Simulation summary

H-passivated Si<sub>0.5</sub>Ge<sub>0.5</sub>(001)-2×1, except at the reaction site, pseudomorphic to Si with −2.0% in-plane strain, reaction SiHCl3(g) → SiHCl2* + Cl* (dissociative adsorption) at the two atoms of one dimer (bare Ge and bare Ge), 2.36 nm² simulation cell by transition-state theory on rev-vdW-DF2//r2SCAN+rVV10 (remark: r2SCAN+rVV10 missed its lab check on barriers; one random arrangement of the alloy) -> base-10 logarithm of the rate constant (s⁻¹) at 800 °C, with the adsorbed state as the initial state 9.1, base-10 logarithm of the rate constant (s⁻¹) at 1000 °C, with the adsorbed state as the initial state 9.5
a 4-atom In cluster on α-cristobalite SiO2(101) with 4.9 F per nm², lowest form found, unreacted with the surface by rev-vdW-DF2 (remark: the same calculation in r2SCAN+rVV10 missed its lab check; rests on an intact structure that is metastable against reacting with the surface) -> adatom detachment energy (one atom, final state an isolated adatom) 1.76 eV
low-density a-InGaZnO<sub>4</sub> (ρ = 4.75 g/cm³), O atom (neighbours Ga at 1.84 Å (which has 4 O), Ga at 1.88 Å (3 O), Ga at 1.94 Å (4 O); 2.72 Å from the defect) at an O vacancy (charge +1; the missing O was bonded to 2 In and 1 Ga; nearest metals Ga at 1.8 Å, In at 2.3 Å, In at 2.6 Å, Zn at 2.7 Å and Ga at 3.1 Å) by HSE06 on r2SCAN geometries (remark: a learned potential made the glass; this form is never the stable one in HSE06) -> local s spin magnetization inside the PAW sphere 0.007 electrons, p-orbital spin population in the atom's PAW sphere 0.051 electrons
reaction Co(Cp)* + H* → Co* + CpH* on Al/Co-terminated CoAl(110) by harmonic transition-state theory on RPBE//rev-vdW-DF2 (remark: may include the slab's own magnetism; the saddle is only one stage's, and another may be higher; the barrier may be too low, as DFT didn't follow the whole path; DFT didn't follow the whole path) -> log10 of the forward rate constant in s⁻¹ at 200 °C, per site at unit coverages -11.0, log10 of the forward rate constant in s⁻¹ at 300 °C, per site at unit coverages -7.0, log10 of the forward rate constant in s⁻¹ at 400 °C, per site at unit coverages -4.1
surface reaction HCOOH(ad) → CHOH(ad) + O(ad) on ethylbenzene-modified Ru(0001) (1.3 molecules nm⁻²), 1.59 nm² cell, PhEt: ethylbenzene by r2SCAN+rVV10//rev-vdW-DF2 (remark: the same calculation in rev-vdW-DF2 missed its lab check on clean surfaces' barriers) -> E<sub>a</sub> from the adsorbed reactant 0.42 eV
fcc-Cu(111)/C11b-Re<sub>2</sub>Al(103) interface, layers listed bottom to top, 18:5 commensurate supercell, up to 1.5% strain, close-packed directions misaligned by 3° between successive crystals by PBEsol + Landauer transport (remark: the same calculation in r2SCAN missed its lab check on sharp joins of pure metals; an idealized interface) -> resistance–area product (RA) 1.34 fΩ m², average probability that an electron coming from the lower Cu is reflected 65.4 %, mean reflection probability, electrons incident from upper Re<sub>2</sub>Al 37.5 %, Landauer conductance per unit area 0.3841 ×10¹⁵ S/m²
the gas-phase dissociative ionization e⁻ + GeHFCl → GeFCl + H⁺ + 2 e⁻ by CCSD(T)//ωB97X-D3(BJ) (remark: not checked against measurements) -> E<sub>th</sub> (thermochemical, 0 K) 14.76 eV
S<sub>7</sub>Y<sub>5</sub> (space group C2/m), r²SCAN geometry, b < c < a setting by PBEsol -> ρ<sub>0λ</sub> from the directionally averaged conductivity in the constant-mean-free-path approximation 63.7 ×10⁻¹⁶ Ω m²
Cu(hfac)2 adsorbed on Cu(111), hfac: hexafluoroacetylacetonate by r2SCAN+rVV10//rev-vdW-DF2 (remark: the same calculation in rev-vdW-DF2 missed its lab check on binding energies) -> free energy of adsorption with harmonic vibrational contributions at 200 °C and 10 Pa -0.73 eV, free energy of adsorption with harmonic vibrational contributions at 300 °C and 10 Pa -0.46 eV, free energy of adsorption with harmonic vibrational contributions at 400 °C and 10 Pa -0.19 eV
Si(100)-(2×1) surface with every surface dimer terminated by one F per atom, etch step (*Si)2(*SiF)GeF + HF(g) → (*Si)2GeF2 + *SiHF (HF breaking the Ge-Si dimer bond; Ge in place of the reacting Si atom), in-plane supercell area: 1.18 nm2 by HSE06-D3(BJ)//r2SCAN+rVV10 (remark: not checked against measurements) -> adsorption energy before reaction (negative if bound) -0.35 eV, energy of reaction, separated reactants to product -0.54 eV
gas-phase reaction Ti(N(CH3)2)4 + cyclo[CH2SiH2CH2SiH2] → Ti(CH2SiH2CH2SiH2N(CH3)2)(N(CH3)2)3, second reactant: a molecular model of a carbosilane ring of two Si; surface modeled: a low-k organosilicate by transition-state theory with Eckart tunneling on PBE0-D3(BJ)//ωB97X-D3(BJ) (remark: not checked against measurements; another of the model's groups binds in the highest saddle, which may lie too low) -> decadic logarithm of the reaction rate constant in cm³ per molecule per second at 100 °C in the high-pressure limit -27.0, decadic logarithm of the reaction rate constant in cm³ per molecule per second at 200 °C in the high-pressure limit -24.9, decadic logarithm of the reaction rate constant in cm³ per molecule per second at 300 °C in the high-pressure limit -23.5, decadic logarithm of the reaction rate constant in cm³ per molecule per second at 400 °C in the high-pressure limit -22.4
Ge-H cleavage in GeH(GeH<sub>3</sub>)F-H by F⁻ (Ge cluster model, aqueous), microsolvated by 3 extra waters, 1 mol/L etchant, associative route by ωB97M-V/SMD//B3LYP-D4 (remark: this method missed its lab check) -> free energy of the pre-reaction complex with respect to the isolated reactants at 25 °C 36.3 kJ/mol, ΔG of the adduct intermediate with respect to the separate reactants at 25 °C 18.6 kJ/mol, G<sub>rel</sub> of the second TS (Ge–H bond rupture with H transfer, 25 °C, zero at the isolated reactants) 163.2 kJ/mol, Gibbs free energy change from the separated reactants to the product complex at 25 °C -2.5 kJ/mol
cyclo-CH<sub>2</sub>CH<sub>2</sub>CH<sub>2</sub>CH<sub>2</sub>CH<sub>2</sub> adsorbed on Co(0001) by rev-vdW-DF2 (remark: this method missed its lab check on binding energies) -> free energy of adsorption with harmonic vibrational contributions at 200 °C and 10 Pa 0.61 eV, free energy of adsorption with harmonic vibrational contributions at 300 °C and 10 Pa 0.85 eV, free energy of adsorption with harmonic vibrational contributions at 400 °C and 10 Pa 1.07 eV
CHOH* dissociation into CH* and OH* on Ir(211) by r2SCAN+rVV10//rev-vdW-DF2 (remark: not checked against measurements) -> energy change of the surface reaction, each species adsorbed on its own -0.84 eV
MoF<sub>6</sub> on a β-Si<sub>3</sub>N<sub>4</sub>(0001) substrate with NH<sub>2</sub> and NH areal densities of 6.0 and 6.0 nm⁻², respectively, coverage 0.67 per nm², reacted: split into MoNH2F5 (with NH2 from the surface, unbound) and F (on Si), 1 Mo-F bond opened by r2SCAN+rVV10 (remark: not checked against measurements; other products may be lower) -> reactive adsorption energy relative to the gas-phase molecule (negative = exothermic) -1.50 eV
polar orthorhombic (Pca21) Hf0.5Zr0.5O2 with La on 6.25% of the cation sites and P on 6.25% of the cation sites, stress-free, one quasi-random Hf14Zr14La2P2O64 cell, single domain, axis 1 the long one and 3 along the polarization as counted from fluorite by PBEsol (remark: not checked against measurements; the polar phase is strongly distorted; a more distorted form of the stress-free polar phase is lower; uncertain, as one strain is very soft) -> piezoelectric charge coefficient (d31) 7.3 pm/V, piezoelectric charge coefficient (d32) -18.2 pm/V, piezoelectric charge coefficient (d15) 34.9 pm/V, piezoelectric charge coefficient (d24) 2.8 pm/V